First-principles data

bare TiN(100) surface, surface N atom (bonded to 5 Ti, and to Al of the adsorbate; 0.2 Å above the adsorbate-free surface's top heavy atom; one of 2 alike) beside the adsorbed product of the step AlMe2(OiPr) → AlMe(OiPr)* + Me*, adsorbed at a surface density of 0.86 × 10¹⁴ per cm²
functional: r2SCAN+rVV10
remark: the program warned about the relaxation's electronic state; the product may have lower forms
N-Ti bond length (min): 2.23 angstrom
maximum bond distance r_max(N–Ti): 2.26 angstrom
interatomic distance of the N-Al bond (substrate to adsorbate): 1.99 angstrom